DFT results

According to r2SCAN+rVV10, the reaction Mg-O + H2O → Mg-OH + H-O of one molecule with one Mg-O bond in vitreous MgAl2O4 (one representative site: d(Mg–O) = 2.08 Å, attacked Mg neighbors 5 O, leaving O neighbors 1 Al + 3 Mg, ∠Mg–O–X = 89°, 109°, 128° from this bond) (remark: barely checked against measurements; a learned potential made the glass; other bonds change too; probably about 0.2 eV too low, to judge by coupled cluster on molecules; the search is unsure in glasses with a metal; includes the molecule's move from another atom, where it may react more easily) has a barrier to reaction from the molecule's energetically most favourable state beside the bond of 0.84 eV.
At the a collision-limit estimate on ωB97M(2)//PBE0-D3(BJ) level, the gas-phase reaction [Al(nPr)3]2 → 2 Al(nPr)3 (remark: not checked against measurements; at the collision or kT/h limit) shows a log10 k∞ (s⁻¹), upper bound, 400 °C of 13.1.
At the ωB97X-D3(BJ) level, gaseous Ir(CO)3⁺ (singlet, cation of: tricarbonyliridium) shows a Hirshfeld charge of the iridium atom of 0.32 e, a lowest CO ligand charge (Hirshfeld) of 0.20 e and a highest q_Hirshfeld among the carbonyl ligands of 0.24 e.
According to rev-vdW-DF2, CHC* on O-precovered Mo(110), 10.7 O nm⁻² (in-plane cell area 1.12 nm²) (remark: the layer has a lower arrangement that the search missed) has a shortest adsorbate-to-substrate C–Mo bond distance of 2.00 Å, an intra-adsorbate C–C bond length of 1.35 Å and a carbon–hydrogen bond length in the adsorbate of 1.09 Å.
At the rev-vdW-DF2//r2SCAN+rVV10 level, the reaction F(g) → F(surface) on initially bare CoSi2(111), ending in a Si-Co-Si trilayer, after adsorbing 24.6 F per nm² (surface area of 1.10 nm² per cell) (remark: not checked against measurements; a rebuilt layer, which a real surface needn't reach) shows a ΔEr averaged over coverage from 0 to this value of -5.01 eV.
According to rev-vdW-DF2, the F penetration TS at Mo3Si(110) (Si-terminated) (1.5 fluorine atoms nm⁻², on the path linking the energetically preferred shallow (≤ 2.15 Å) and deeper (2.15–4.3 Å) subsurface positions) has a F vibrational frequency (lower of two transverse modes, frozen lattice) of 433 cm⁻¹ and a larger of the two fluorine normal-mode frequencies transverse to the reaction path with the host immobilized of 494 cm⁻¹.
At the r2SCAN meta-GGA level, Te-doped polar orthorhombic Hf0.5Zr0.5O2 (Pca2₁) with Te on 6.25% of cation sites (zero external stress, one special quasi-random Hf15Zr15Te2O64 cell, domain-wall-free switching with interchange of the spacer and polar layers) (remark: the same calculation in r2SCAN+rVV10 missed its lab check; another path to the same state is lower; real films switch at far lower fields) shows an intrinsic coercive field from the maximum slope of the switching path, forward of 13.0 MV/cm and a homogeneous-switching coercive field from the path's steepest slope, backward of 12.1 MV/cm.
According to PBEsol on HSE06 geometries, Al on N's site in wurtzite AlN [P63mc] (charge -1, spin 1/2, about Cs symmetry, nucleus: Al with 4 Al at 2.25 to 2.27 Å, part of the defect and with the most spin) (remark: the isotropic part lacks core polarization) has an a_iso(²⁷Al) of 25.0 MHz and a ²⁷Al dipolar hyperfine coupling b (A∥ = a_iso + 2b) of 57.2 MHz.
At the transition-state theory on rev-vdW-DF2//r2SCAN+rVV10 level, the reaction O-H* + Ru(EtCp)(dmpd) → O-Ru(EtCp)* + Hdmpd (Ru(EtCp)(dmpd) = (2,4-dimethylpentadienyl)(ethylcyclopentadienyl)ruthenium) on amorphous HfO2 with 6.7 OH per nm² (1.19 nm² cell, gas at 10 Pa) (remark: this method missed its lab check on sticking probabilities; one patch of a glass that a learned potential made) shows a log10(net TOF / s⁻¹) at 150 °C, without competing reactions of -4.6, a log10(net TOF / s⁻¹) at 250 °C, without competing reactions of -4.1, a log10(net TOF / s⁻¹) at 350 °C, without competing reactions of -3.8 and a log10(net TOF / s⁻¹) at 450 °C, without competing reactions of -3.6.
According to HSEsol, a pair made of Hf replacing In and the Ga vacancy (HfIn–VGa) in InGaZnO4 [P2/m] (ordered cation distribution, stable (not metastable) configuration for each charge state) (remark: not checked against measurements) has a V_rel (q = -1, EF = VBM) of 1.8 Å3 and a charge-state -1 relaxation volume, Fermi level pinned to the conduction band edge of -1.8 Å3.
According to HSE06 hybrid DFT, the O vacancy (VO) in baddeleyite (ZrO2) (charge +1, spin 1/2, on the O site with 3 Zr at a mean 2.09 Å, about C1 symmetry, nucleus: Zr with 6 O at 2.04 to 2.26 Å, 3.47 Å from the atom with the most spin) (remark: hardly checked against measurements for such a metal; much of the isotropic part may be the PAW potential's error; the isotropic part is numerically unsure by about 3 MHz; the orbital term is left out, and may be large; the isotropic part lacks core polarization) has an a_iso(⁹¹Zr) of -26.1 MHz.
According to LC-ωPBE-D3(BJ)/SMD//B3LYP-D4, H3O⁺-assisted hydrolysis of Si(OSiH3)(CH3)2–OSiH3 (a cluster mimicking low-k organosilica) at the Si–O bond in water (3 additional explicit H₂O, etchant at 1 mol L⁻¹, associative reaction path) (remark: this method missed its lab check; probably too high, as the hydronium must stay beside the bond) has a free energy of the pre-reaction complex with respect to the isolated reactants at 25 °C of 31.8 kJ mol⁻¹, a free energy of TS1 (Si–O formation with H transfer) relative to the isolated reactants at 25 °C of 88.2 kJ mol⁻¹, a Gibbs free energy of the intermediate (adduct) relative to the separated reactants at 25 °C of 81.3 kJ mol⁻¹ and a product-complex free energy at 25 °C, referenced to the free reactants of 54.5 kJ mol⁻¹.
At the rev-vdW-DF2 on r2SCAN+rVV10 geometries level, one Mn atom on free-standing monolayer 1T-SnS2 with one S vacancy in the upper face (remark: not checked against measurements; a trap on the path costs more to leave; from below, a trap on the path costs more to leave; assumes that the spin changes freely; this method shows no barrier at that structure) shows an activation energy for passing through the sheet from above, starting from the landing site of -0.06 eV.
At the RPBE//rev-vdW-DF2 level, CH2CH(O)CHC on Ir(111) (remark: the same calculation in rev-vdW-DF2 missed its lab check) shows a formation energy (gas-phase references: CH4, H2O, H2) of 5.78 eV.
At the PBEsol on r2SCAN+rVV10 geometries level, substitutional Ta on the Li site at the 180° (11-20) domain wall of LiTaO3 (R3c) (on the Y wall with the defect in charge state +4 at (0.25, 0.25, 0.25) of the paraelectric parent's rhombohedral cell, one defect every 81 Å² of wall) (remark: not checked against measurements; the periodic cell distorts the wall's potential step; uncorrected for its images' field, which can attract the wall) shows a defect–domain-wall binding energy (positive = attractive) of 0.033 eV and an absolute energy difference between the two domains of 0.000 eV.
At the transition-state theory with Eckart tunneling on ωB97M-V//ωB97X-D3(BJ) level, the gas-phase ligand exchange Cu(hfac)(vtms) + AlH3 → CuH(vtms) + AlH2(hfac) (hfac: hexafluoroacetylacetonate, vtms: vinyltrimethylsilane, SiC5H12) (remark: not checked against measurements; in ωB97M-V at 300 °C it's limited by collisions, so only an upper bound; overstated, as the saddle lies below the reactants) shows a log10 k_HPL at 100 °C (k in cm³/molecule/s) of -9.4, a log10 k_HPL at 200 °C (k in cm³/molecule/s) of -9.3, a log10 k_HPL at 300 °C (k in cm³/molecule/s) of -9.3 and a log10 k_HPL at 400 °C (k in cm³/molecule/s) of -9.2.
According to rev-vdW-DF2//r2SCAN+rVV10, the reaction N(surface) + 1/2 O2(g) → O(surface) + 1/2 N2(g) on initially bare cubic TaN(100), after replacing 7.8 N per nm² by O (surface area of 0.77 nm² per cell) (remark: not checked against measurements; a rebuilt layer, which a real surface needn't reach; the starting surface has a lower form) has a ΔEr averaged over coverage from 0 to this value of -2.42 eV.
At the harmonic transition-state theory on rev-vdW-DF2 level, the decomposition of adsorbed cyclo[C(CHC)CCCHCH] to adsorbed cyclo[CCCCHCH] and adsorbed CHC on Ru(10-15) (remark: this method missed its lab check on barriers) shows a log₁₀ of the forward rate constant kf (s⁻¹) at 200 °C of 1.8, a log₁₀ of the forward rate constant kf (s⁻¹) at 300 °C of 3.8, a log₁₀ of the forward rate constant kf (s⁻¹) at 400 °C of 5.2 and a log10 kb (s⁻¹ per site, unit coverages) at 300 °C of 3.4.
At the HSE06 hybrid DFT level, a vacancy of S in free-standing monolayer 1T-HfS2 (remark: a shallow level, mostly set by the cell's size; depends on the cell's size; such values missed their lab check) shows a (2+/+) thermodynamic transition level above the valence band edge of 1.54 eV, a (2+/+) thermodynamic transition level below the conduction band edge of 0.64 eV, an ε(+2/+1) − E_vac of -5.51 eV, a (+/0) thermodynamic transition level above the valence band edge of 1.91 eV, a (+/0) thermodynamic transition level below the conduction band edge of 0.27 eV and an ε(+1/0) − E_vac of -5.15 eV.
According to ωB97M-V//ωB97X-D3(BJ), the gas-phase dissociative electron attachment e⁻ + AsOF → AsF + O⁻ (remark: not checked against measurements) has a thermochemical threshold Eth(0 K) of 4.00 eV.
According to ωB97X-D3(BJ), the reactant complex of the gas-phase protolysis WH2Cp2 + HI → WHCp2I + H2 (singlet state) has a r(W–H) of the scissile bond of 1.71 Å, a Mayer bond order of the W–H bond broken in the reaction of 0.83, a r(H–I) of the scissile bond of 1.66 Å, a Mayer bond order of the H–I bond broken in the reaction of 0.81, a separation of the tungsten and iodine atoms between which the reaction forms a bond of 4.23 Å and a Mayer bond index of the W-I bond that the reaction creates of 0.07.
At the r2SCAN+rVV10//rev-vdW-DF2 level, MoO2(NH3)Br* decomposition to MoO2(NH3)* + Br* over Mo/N-terminated β-Mo2N(001) (remark: this method puts whole depositions too far uphill) shows a reaction energy relative to isolated adsorbed species, without coadsorbate interactions of -0.55 eV.
At the scalar-relativistic r2SCAN level, a free pair of neutral manganese and nickel atoms (lowest-energy state found, ratio of the interatomic potential to the unscreened nuclear repulsion) (remark: not checked against measurements) shows a screening function Φ(R = 0.25 Å) of 0.188, a screening function Φ(R = 0.3 Å) of 0.145, a screening function Φ(R = 0.35 Å) of 0.115, a screening function Φ(R = 0.4 Å) of 0.0937, a screening function Φ(R = 0.45 Å) of 0.0730 and a screening function Φ(R = 0.5 Å) of 0.0564.
At the harmonic transition-state theory on r2SCAN+rVV10//rev-vdW-DF2 level, the reaction CH3NH* → CH3N* + H* on Ni(111) (remark: the same calculation in rev-vdW-DF2 missed its lab check on barriers) shows a log₁₀ of the forward rate constant kf (s⁻¹) at 200 °C of 8.1, a log₁₀ of the forward rate constant kf (s⁻¹) at 300 °C of 9.1, a log₁₀ of the forward rate constant kf (s⁻¹) at 400 °C of 9.8 and a log10 kb (s⁻¹ per site, unit coverages) at 300 °C of 4.0.
At the r2SCAN meta-GGA level, a Zn atom (bonded to 4 O; 1.97 Å from the defect) at an O vacancy (charge +2; the missing O was bonded to 2 Ga and 1 Zn; nearest metals Ga at 1.8 Å, Zn at 2.0 Å, Ga at 2.7 Å, Zn at 3.0 Å and Zn at 3.5 Å) in amorphous 1:3:6 indium-gallium-zinc oxide (remark: not checked against measurements; a learned potential made the glass; includes a lasting rearrangement of the glass; without the cell's charged background, about 0.2 eV higher per unit of positive charge; with the core hole its sign may differ) shows an initial-state Zn 1s core-level binding energy shift relative to the Zn average in the defect-free film of 0.31 eV and a ΔEB(Zn 1s, initial state) with respect to the same site in the defect-free cell of 0.29 eV.
According to DFT (PBEsol), the band of the umbrella of CH3 bonded to N (4 modes per cell) at the reacting site after the step O-H* + HfCp(NMe2)3 → O-Hf(C5H5)(NMe2)2* + HNMe2 on (101)-oriented alpha-cristobalite SiO2 with 4.9 Q3 Si-OH surface sites per nm² (in-plane cell area of 1.6 nm²) (remark: not checked against measurements; the product may have lower forms) has an infrared band strength per cell for out-of-plane polarisation of 10 km/mol.
At the r2SCAN+rVV10 level, Al:HfO2 in the antipolar Pbca phase, 6.25 cation% Al, with compensating V_O on 1.56% of O sites (on a (001) polar-phase template at 0% epitaxial strain, in its own energetically favored orientation, one Hf30Al2O63 quasirandom configuration) (remark: not checked against measurements) shows a total energy relative to the ferroelectric orthorhombic (Pca2_1) film of -1.9 meV per formula unit.
At the HSE06 hybrid DFT level, tetragonal (P42/nmc) HfO2 with Ge on 25% of the cation sites (stress-free, one quasi-random Hf24Ge8O64 cell) (remark: not checked against measurements; the tetragonal cell is distorted, and is tetragonal only on average; the cell is held, and may deform if free) shows a tr(ε∞)/3 of 4.27.
At the rev-vdW-DF2 level, the reaction Ti(N(CH3)2)2(NH)Cl* → Ti(N(CH3)2)2NCl* + H* on N/Ti-terminated TiN(100) (remark: this method puts whole depositions too far uphill) shows a reaction energy relative to isolated adsorbed species, without coadsorbate interactions of 0.90 eV.
According to DFT (PBEsol), Rh replacing Al (RhAl) in CuAl2 [I4/mcm] (remark: not checked against measurements) has a defect formation energy relative to the lowest-energy Rh site at the Cu-rich limit where a native defect becomes spontaneous of 0.48 eV, a defect formation energy relative to the lowest-energy Rh site at the Al-rich limit where a native defect becomes spontaneous of 1.82 eV and a relative formation energy of Rh (most stable site = 0) at chemical potentials midway between the two limits of 1.15 eV.
At the optB88-vdW//rev-vdW-DF2 level, the decomposition of surface-bound H2O2 to surface-bound OOH and hydrogen adatom on Cu(111) (remark: the same calculation in rev-vdW-DF2 missed its lab check; a lower path, on which other bonds change too, may exist) shows a forward activation barrier from the adsorbed reactant of 0.88 eV and an apparent activation energy relative to the gas-phase reactant of 0.46 eV.
At the r2SCAN+rVV10//PBE0-D3(BJ) level, the gas-phase reaction B2H6 → 2 BH3 (remark: not checked against measurements) shows a ΔH_298 of dissociation of 188.4 kJ mol⁻¹.